Calculated properties

| compound | space group | case | method | remark | result |
|---|---|---|---|---|---|
| ordered Ga₀.₇₅Al₀.₂₅P | P4̄3m, cubic | V_Al[0] defect, aluminum-rich environment | r2SCAN | - | formation energy before relaxation 5.51 eV |
| InBF₄ (indium(I) tetrafluoroborate) | Pnma, orthorhombic | V_F[0] defect, 4c site (0.19, 0.25, 0.56), under F-rich conditions | r2SCAN | - | formation energy before relaxation 6.45 eV; change in net magnetisation 1 μ_B |
| cuprorivaite (calcium copper silicate) | - | V_O[0] defect, at (0.01, 0.15, 0.08), Wyckoff 16g, in the O-rich regime | r2SCAN | - | formation energy before relaxation 5.69 eV; change in net magnetisation 0.0 μ_B |
| Zr₂Al₄C₅ | R3̄m, rhombohedral | V_Zr[0] defect, zirconium-rich environment | r2SCAN | - | formation energy before relaxation 9.67 eV; change in net magnetisation 0.0 μ_B |
| Ni₃AuSi₆ | R3̄m, rhombohedral | V_Ni[0] defect, 6c site (0, 0, 0.42), under Ni-rich conditions | r2SCAN | - | formation energy before relaxation 2.79 eV; change in net magnetisation 0.0 μ_B |
| ordered Cd₀.₇₅Zn₀.₂₅Se | P4̄3m, cubic | V_Cd[0] defect, cadmium-rich environment | r²SCAN+rVV10 | - | formation energy before relaxation 4.00 eV |
| PmTh₂Pd | Cmcm, orthorhombic | V_Th[0] defect, thorium-rich environment | r2SCAN | - | formation energy before relaxation 2.38 eV; ΔM_tot (excluding 4f moments) 0.0 μ_B |
| MnAl12 | Im-3 | neutral Al vacancy, Al-rich | r2SCAN | - | formation energy before relaxation 1.43 eV; change in net magnetisation 0.1 μ_B |
| RbZnBe₃F₉ | P6̄c2, hexagonal | V_Rb[0] defect, rubidium-rich environment | r2SCAN | - | formation energy before relaxation 7.70 eV; change in net magnetisation 1 μ_B |
| Ba₂Mg₃F₁₀ | C2/m, monoclinic | V_Mg[0] defect, 4i, frac. coords. 0.32 0 0.98, μ_Mg at the Mg-rich limit | r2SCAN | - | formation energy before relaxation 13.90 eV; change in net magnetisation 2 μ_B |
| SrRuO₄ | I4₁/a, tetragonal | V_Sr[0] defect, strontium-rich environment | r2SCAN | - | formation energy before relaxation 8.48 eV |
| monoclinic bismuth titanate | - | V_Bi[0] defect, under Bi-rich growth conditions, 2a site at x = 0.45, y = 0.25, z = 0.74 | r2SCAN | - | formation energy before relaxation 8.17 eV; change in net magnetisation 1 μ_B |
| MoO(PO4) | P4/n | neutral P vacancy, P-rich | r²SCAN+U+rVV10 | - | formation energy before relaxation 13.48 eV; change in net magnetisation -5 μ_B |
| δ-germanium(IV) sulfide | - | V_S[0] defect, at (0.03, 0.01, 0.88), Wyckoff 32g, in the S-rich regime | r²SCAN+rVV10 | - | formation energy before relaxation 2.07 eV; change in net magnetisation 0.0 μ_B |
| B2 TiCo | - | V_Ti[0] defect, titanium-rich environment | r2SCAN | ends as Co on Ti's site beside a vacancy of Co | formation energy before relaxation 3.49 eV; change in net magnetisation -0.9 μ_B |
| AgCrS₂ (silver chromium disulfide) | R3m, rhombohedral | V_S[0] defect, under S-rich growth conditions, 3a site at x = 0, y = 0, z = 0.42 | r2SCAN | - | formation energy before relaxation 3.22 eV; change in net magnetisation 0.0 μ_B |
| Ti₃VN₄ | Cmmm, orthorhombic | Vac_V[0] defect, vanadium-rich environment | r2SCAN | - | formation energy before relaxation 2.72 eV; change in net magnetisation 1.7 μ_B |
| Ca₂ZrO₄ | Pbam, orthorhombic | V_O[0] defect, at (0.23, 0.04, 0), Wyckoff 4g, in the O-rich regime | r2SCAN | - | formation energy before relaxation 7.10 eV; change in net magnetisation 0.0 μ_B |
| Li7NbO6 | R3 | neutral Li vacancy, site 9b at 0.02 0.73 0.56, Li-rich | r2SCAN | - | formation energy before relaxation 4.87 eV; change in net magnetisation 1 μ_B |
| Ti₅Mn₄Au | P4/mmm, tetragonal | V_Mn[0] defect, 2h position, fractional coordinates 0.5, 0.5, 0.29, under manganese-rich conditions | r2SCAN | - | formation energy before relaxation 1.48 eV; change in net magnetisation 0.3 μ_B |
| EuPt₂Si₂ | P4/nmm, tetragonal | V_Eu[0] defect, europium-rich environment | r2SCAN | - | formation energy before relaxation 4.19 eV; change in net magnetisation 7 μ_B |
| La₄Si₂O₇Se₃ | I4₁/amd, tetragonal | V_Si[0] defect, silicon-rich environment | r2SCAN | - | formation energy before relaxation 15.14 eV; change in net magnetisation 0.0 μ_B |
| YPd₃S₄ | Pm3̄n, cubic | V_Y[0] defect, yttrium-rich environment | r2SCAN | - | formation energy before relaxation 5.56 eV; change in net magnetisation 0.0 μ_B |
| ζ-Fe2N-type tungsten semicarbide | - | V_W[0] defect, tungsten-rich environment | r2SCAN | - | formation energy before relaxation 2.13 eV; change in net magnetisation 0.0 μ_B |